DFT results

Calculations on Ti2Bi [I4/mmm] (+1% biaxial strain in the (100) plane) with HISS yield a mean in-plane stress, positive in tension of 1.269 GPa.